a-Si–Te–S (46 at.% Si, 31 at.% Te and 23 at.% S) / r2SCAN+rVV10 (remark: a learned potential made the glass) / density 3.40 g/cc